Crystal  Symmetry  Case  measured  Theory  Remark  Result
monoclinic GeSi$_{3}$C$_{3}$Sn  Cm  -  -  DFT-LDA  -  electronic DOS in a window of about ±0.4 eV centered on the Fermi energy 0.120 states/eV per atom
BaTa2O6  Pbam  -  -  SevenNet-l3i5+D3(BJ) (machine-learned potential)  -  bulk modulus 128 GPa
Ga3PAsSb  P3m1  neutral P vacancy, 24-atom cell  -  DFT (PBEsol)  -  average outward displacement of the defect's nearest neighbors -0.482 Å; max. displacement of host atoms 1.826 Å
Sr4Hf3ZrO12  P4/m  -  -  r2SCAN meta-GGA  doubtful: it includes the strain energy of another functional's geometry  energy of mixing ΔE$_{mix}$ (reference states: SrHfO$_{3}$ and SrZrO$_{3}$, both in space group I4/mcm) 0.345 meV atom⁻¹
monoclinic Pt$_{3}$Se$_{4}$Te$_{2}$(010)  C2/m  slab thickness = 5.8 Å  -  DFT (PBEsol)  -  work function 5.3 eV
trigonal Ga$_{2}$NAs  P3m1  neutral As-site vacancy, supercell of 36 atoms  -  r2SCAN meta-GGA  -  electronic DOS in a window of about ±0.4 eV centered on the Fermi energy 0.126 states/eV per atom
monoclinic Sn$_{4}$Si$_{7}$Ge  Cm  -  -  PBE+D3(BJ)  -  ΔE$_{f}$ 0.1 eV atom⁻¹
calcium  -  (110) film, thickness of about 10 Å, with substitution of the outermost Ca by La  -  DFT (PBE)  -  calculated energy gap 0.0 eV
MgScGaO4  R3m  (11-20) surface, 5.0 Å film  -  DFT (PBE)  -  IP 5.6 eV
orthorhombic RuPdGe$_{2}$(010)  Pmn2$_{1}$  slab thickness = 11.6 Å  -  r2SCAN meta-GGA  -  ⟨d$_{NN}$⟩ 2.486 Å; slab thickness between the outermost nuclei 10.67 Å; min. internuclear distance 2.475 Å
monoclinic Hf$_{3}$Zr$_{3}$N$_{4}$O$_{6}$  Cm  -  -  DFT (PBEsol)  doubtful: it includes the strain energy of another functional's geometry  ΔE$_{f}$ -2.9 eV atom⁻¹
Cd3HgZnSe5  Cm  -  -  GLLB-SC  -  average electron effective mass 0.07 m₀
2H-WSSe  -  sheet, 1 ML  -  GLLB-SC  -  average electron effective mass 0.35 m₀
normal spinel magnesium indium sulfide  -  -  -  r2SCAN meta-GGA  -  maximum phonon frequency at Γ (simulation cell) 353.9 cm^-1
chalcopyrite magnesium germanium arsenide(110)  -  slab thickness = 4.2 Å  -  HSE06 hybrid DFT  -  calculated minimum direct band gap 1.793 eV
orthorhombic nickel monosilicide(010)  Pmmn  slab thickness = 9.8 Å  -  DFT-LDA  -  electronic DOS in a window of about ±0.2 eV centered on the Fermi energy 0.360 states/eV per atom
B1 potassium fluoride(001)  -  slab thickness = 13.6 Å  -  DFT (PBEsol)  -  E$_{surf}$ 0.3 J/m^2
cubic Sr$_{2}$SnTiO$_{6}$  Fm-3m  -  -  RPBE  -  calculated energy gap 3.0 eV
cubic lithium iodide(110)  Fm-3m  slab thickness = 8.4 Å  LiI (Fm-3m): electron affinity = 1.4 eV  DFT-LDA  -  electron affinity χ 2.4 eV
MgZnF4  Cmmm  (100) surface, 6.7 Å film  -  DFT (PBE)  -  IP 9.2 eV
W3Mo  Cmmm  (010) surface, 6.7 Å film  -  DFT (PBEsol)  doubtful  electronic DOS in a window of about ±0.2 eV centered on the Fermi energy 0.897 states/eV per atom
Cd2MgZnS3Te  Pm  neutral S vacancy (next to 1 Cd, 2 Mg and 1 Zn), 32-atom cell, from the pure elements  -  r2SCAN+D4  doubtful: it includes the strain energy of another functional's geometry  defect formation energy 4.0 eV
hexagonal LiNa$_{2}$CuSe$_{2}$  P-6m2  -  -  HSE06 hybrid DFT  -  calculated widest band gap in the vicinity of the Fermi level 1.550 eV; calculated occupied-unoccupied gap 1.550 eV
LaI2  I4/mmm  sheet, 3 layers  -  r2SCAN+rVV10  -  electronic DOS in a window of about ±0.2 eV centered on the Fermi energy 0.361 states/eV per atom